DFT results

r²SCAN molecular dynamics run on clean Cu(100), recoil ejection of Cu from the surface, recoil atom: outermost Cu, Cu–Cu bonds to surface: 8, direction: outward normal, recoil energy: 5.133 eV, cell area: 1.01 nm², temperature: 0 K, trajectories: 1 (remark: may be off, as the trajectory didn't conserve energy well) finished: rise of the Cu (at 14.52 fs) = 0.56 Å, rise of the Cu (at 26.84 fs) = 1.01 Å, rise of the Cu (at 43.21 fs) = 1.54 Å, rise of the Cu (at 61.96 fs) = 2.08 Å, rise of the Cu (at 80.26 fs) = 2.52 Å, rise of the Cu (at 106.56 fs) = 3.05 Å